Calculated properties

We ran HSE06 on Cu2 Li1 Sc3 in P4/mmm, #123 (on the lattice of Sc3Cu2Zn) and found that its B0 is 69 GPa.